{"formula": "low-density non-crystalline InGaZnO4 (mass density 5.24 g/cm³)", "case": "O atom (neighbours In at 2.12 Å (which has 4 O), In at 2.15 Å (5 O), Zn at 2.15 Å (4 O); 2.22 Å from the defect) at an O vacancy (charge +2; the missing O was bonded to 1 In, 1 Ga and 1 Zn; nearest metals In at 1.8 Å, Zn at 2.1 Å, Ga at 2.5 Å, Zn at 2.8 Å and Zn at 3.1 Å)", "xc": "HSE06 on r2SCAN geometries", "remark": "such values missed their lab check; a learned potential made the glass; includes a lasting rearrangement of the glass; the sign means little, as η is near 1", "nuclear quadrupole coupling constant C_Q of ¹⁷O [MHz]": -4.96, "electric-field-gradient (EFG) asymmetry η": 0.91}